Computed values

Sr3CoTaO7 (Aea2); r2SCAN+U shifted to the HSE06 gap; theoretical onset above band gap: 0.54 eV; onset of direct absorption at 10 per μm: 3.79 eV; direct absorption at 589 nm: 0.00 per μm; efficiency of an ideal solar cell 0.5 μm thick by direct absorption: 3.4 %
C13H8CuN4O6 (P-1, triclinic); r2SCAN+rVV10 shifted to the HSE06 gap; theoretical onset above band gap: 0.26 eV; onset of direct absorption at 10 per μm: 2.46 eV; direct absorption at 589 nm: 0.00 per μm; efficiency of an ideal solar cell 0.5 μm thick by direct absorption: 13.9 %
RuLaSbO6 (P312, trigonal); r2SCAN shifted to the HSE06 gap; theoretical onset above band gap: 0.00 eV; onset of direct absorption at 10 per μm: 1.82 eV; direct absorption at 589 nm: 13 per μm; efficiency of an ideal solar cell 0.5 μm thick by direct absorption: 24.8 %
Sr3N2 (R-3c); r2SCAN shifted to the HSE06 gap; theoretical onset above band gap: 0.21 eV; onset of direct absorption at 10 per μm: 2.29 eV; direct absorption at 589 nm: 7.3 per μm; efficiency of an ideal solar cell 0.5 μm thick by direct absorption: 25.9 %
Rb2Au2P2S6 (C2/m); r2SCAN+rVV10 shifted to the HSE06 gap; theoretical onset above band gap: 0.12 eV; onset of direct absorption at 10 per μm: 3.73 eV; direct absorption at 589 nm: 0.00 per μm; efficiency of an ideal solar cell 0.5 μm thick by direct absorption: 7.7 %
Ca2Bi (I4/mmm); r2SCAN+rVV10 shifted to the HSE06 gap; theoretical onset above band gap: 0.25 eV; onset of direct absorption at 10 per μm: 1.73 eV; direct absorption at 589 nm: 23 per μm; efficiency of an ideal solar cell 0.5 μm thick by direct absorption: 11.2 %
Li3LaPu2S6 (C2/m); r2SCAN shifted to the HSE06 gap; theoretical onset above band gap: 0.09 eV; onset of direct absorption at 10 per μm: 3.26 eV; direct absorption at 589 nm: 0.00 per μm; efficiency of an ideal solar cell 0.5 μm thick by direct absorption: 11.0 %
BaCeO2Cl (P4mm); r2SCAN+U shifted to the HSE06 gap; theoretical onset above band gap: 0.60 eV; onset of direct absorption at 10 per μm: 6.39 eV; direct absorption at 589 nm: 0.00 per μm; efficiency of an ideal solar cell 0.5 μm thick by direct absorption: 3.7 %
RhCu2RbCl8 (P-3, trigonal); r2SCAN+rVV10 shifted to the HSE06 gap; theoretical onset above band gap: 0.01 eV; onset of direct absorption at 10 per μm: 1.88 eV; direct absorption at 589 nm: 38 per μm; efficiency of an ideal solar cell 0.5 μm thick by direct absorption: 25.5 %
FeCs2Se2 (Ibam, orthorhombic); r2SCAN+rVV10 shifted to the HSE06 gap; theoretical onset above band gap: 0.10 eV; onset of direct absorption at 10 per μm: 2.75 eV; direct absorption at 589 nm: 0.00 per μm; efficiency of an ideal solar cell 0.5 μm thick by direct absorption: 7.9 %
InHgPSe (R3m, rhombohedral); r2SCAN+rVV10 shifted to the HSE06 gap; theoretical onset above band gap: 0.05 eV; onset of direct absorption at 10 per μm: 2.14 eV; direct absorption at 589 nm: 9.6 per μm; efficiency of an ideal solar cell 0.5 μm thick by direct absorption: 19.8 %
HfHTeCl (R3m, rhombohedral); r2SCAN+rVV10 shifted to the HSE06 gap; theoretical onset above band gap: 0.27 eV; onset of direct absorption at 10 per μm: 2.63 eV; direct absorption at 589 nm: 0.00 per μm; efficiency of an ideal solar cell 0.5 μm thick by direct absorption: 10.2 %